According to HSE06+D3, a 2D form of KC<sub>2</sub>N<sub>5</sub>H<sub>4</sub>O<sub>6</sub> (P1) (2 layers thick) (remark: doubtful) has an ionization potential of 6.24 eV.
According to PBEsol, a neutral I vacancy (Vac<sub>I</sub>) (next to 2 Mg and 1 V) in a sheet of MgVI<sub>4</sub> (calculated in a cell of 36 atoms) has an ionization potential of 3.94 eV.
At the r2SCAN level, the (110) surface of SiS2 (Pna21) (13.9 Å film) shows an ionization potential of 6.48 eV.
At the PBEsol level, the (100) surface of HgZn2S3 (Imm2) (7.8 Å film) shows an ionization potential of 5.91 eV.